crystal & symmetry & case & functional & remark & result & experiment \\
\hline
CaS3Sn2 & I4/mmm & - & rev-vdW-DF2 & doubtful: it includes the strain energy of another functional's geometry & energy of formation -1.16 eV/atom & - \\
ClH2LuO2 & Pnma & N substituting for O (N_O) (site 2 of 2), doped with 12.5% nitrogen & PBEsol & doubtful: two programs disagree under PBEsol & largest spin moment on one atom 0.229 μB & - \\
Ga3AlAs2Sb2 & Amm2 & - & PBEsol & - & energy of formation -0.20 eV/atom & - \\
Ga3NiSr & I4mm & - & r2SCAN+rVV10 & - & volume 18.8 Å³/atom & - \\
BeNaP (11-20) & P-6m2 & t_film = 3.7 Å & HSE06 & - & calculated smallest direct gap 1.744 eV & - \\
AgBi2NaO16W4 & Cm & - & PBEsol & doubtful & mean electron mass 1.43 m_e & - \\
Ga7Te10 & R32 & Sb substituting for Te (site 1 of 5), 1 in 20 & r2SCAN & - & lattice constant a 14.64 Å; lattice constant c 17.89 Å; mean distance from the doped site to its 3 nearest neighbours 2.642 Å; change in volume per atom -0.135 % & - \\
α-stannous selenide & Pnma & sheet, 1 monolayer & r2SCAN+rVV10 & - & mean electron mass 0.17 m_e & - \\
Rb2Co2NiS4 & Fmmm & - & HSE12s & - & net moment 0.22 μB/atom & - \\
As5Ga6Sb & P3m1 & Te substituting for Sb (Te_Sb), 1-in-4 replacement & MS-B86bl & - & calculated gap between filled and empty levels 0.000 eV & - \\
HfN4Ti2Zr (11-20) & R-3m & t_film = 6.2 Å & PBEsol & - & work function 3.12 eV & - \\
Ca2AlGa3B4O14 & R3 & - & MACE-MPA-0 (machine-learned potential) & - & energy of formation -2.65 eV/atom & - \\
GeSi10Sn & P3m1 & Mg substituting for Sn (Mg_Sn), 1-in-4 replacement & HSE06 & doubtful: it includes the strain energy of another functional's geometry & substitution energy 1.13 eV & - \\
Mg5Ni (110) & P4/mmm & t_film = 4.4 Å & optB88-vdW & - & density of states within about 0.2 eV of the Fermi level 0.524 states/eV per atom & - \\
AgInSe3Sn (010) & Cmcm & t_film = 13.4 Å & LDA & doubtful: it includes the strain energy of another functional's geometry & surface energy 0.29 J/m2 & - \\
Ca2Ga4SnZn3 & P-4m2 & neutral missing Ga atom (v_Ga) (site 2 of 3), 30-atom supercell & HSE12s & - & density of states within about 0.4 eV of the Fermi level 0.241 states/eV per atom & - \\
ordered GaAs0.5Sb0.5 (100) & Pmn21 & t_film = 4.2 Å & HISS & - & calculated band gap 2.04 eV & bulk GaAs0.5Sb0.5 (alloy, F-43m): band gap = 0.81 eV \\
Fe3Al2Ge & P63/mmc & Ru substituting for Fe, 1 in 18 & r2SCAN+rVV10 & - & density of states within about 0.4 eV of the Fermi level 0.471 states/eV per atom; spin polarisation near the Fermi level -21.31 %; net spin moment of the cell 32.72 μB; largest spin moment on one atom 2.175 μB & - \\
Ga5N3P2 & R3m & Eu substituting for Ga (site 3 of 5), 1 in 15 & PBEsol & doubtful: the cell's symmetry or starting geometry may have kept it from a lower structure & density of states within about 0.4 eV of the Fermi level 0.251 states/eV per atom; spin polarisation near the Fermi level 61.45 % & - \\
Rh2CuAl8 & C2/m & (010) surface, 20.4 Å film & AM05 & - & density of states within about 0.2 eV of the Fermi level 0.351 states/eV per atom & - \\
lacunar spinel GaMo4Se8 & - & Zn substituting for Ga (Zn_Ga), 1-in-4 replacement & PBEsol & - & substitution energy 0.33 eV & - \\
Bi2NTi6 & P-3m1 & neutral O at an interstitial site (O_i), 27-atom supercell, referenced to the pure elements & MS-B86bl & doubtful: it includes the strain energy of another functional's geometry & defect formation energy -3.52 eV & - \\
Ba2N3Nb & C2/c & - & r2SCAN & - & volume 20.2 Å³/atom & - \\
AuCaLaPd (110) & F-43m & t_film = 5.1 Å & HSE06 & - & work function 2.62 eV & - \\
Ge3Si5Ta2Ti2 & C2 & neutral missing Si atom (v_Si) (next to 1 Ge, 4 Si, 3 Ta and 2 Ti), 24-atom supercell & PBEsol & - & density of states within about 0.4 eV of the Fermi level 0.412 states/eV per atom & - \\
Ni8P & I4/mmm & (110) surface, 10.3 Å film & PBEsol & - & work function 5.05 eV & - \\
Zr3Pt2AuAl3 & P-62m & - & PET-MAD-S 1.6 (machine-learned potential) & doubtful: it relaxed to a cell whose proportions differ from the given one's by over 8%; without LO-TO splitting & top optical phonon 299 cm-1 & - \\
alpha-molybdenum diboride & P6/mmm & Cl substituting for B (Cl_B), 1-in-16 replacement & r2SCAN & - & density of states within about 0.4 eV of the Fermi level 0.386 states/eV per atom & - \\
Pd2Bi & Cmc21 & (010) surface, 18.2 Å film & r2SCAN & - & surface energy 0.88 J/m2 & - \\
CaPd2Zn2 & I4/mmm & neutral missing Zn atom (v_Zn) (4-fold site), 30-atom supercell, referenced to the pure elements & r2SCAN+SOC & doubtful: it includes the strain energy of another functional's geometry & defect formation energy 1.17 eV & - \\
YScCS & R3m & (11-20) surface, 5.3 Å film & HSE06 & - & calculated smallest direct gap 1.010 eV & - \\
Al6AsNSb4 & C2 & - & PBEsol & - & density of states within about 0.4 eV of the Fermi level 0.184 states/eV per atom & - \\